First-principles data

Compound & Space group & Theory & Bulk modulus [GPa] \\
\hline
LaLuScMg3 & I4/mmm & MACE-MPA-0 (machine-learned potential) & 41 \\
Hf$_{4}$In$_{2}$CO & P-3m1 & PET-OMat-S (machine-learned potential) & 122 \\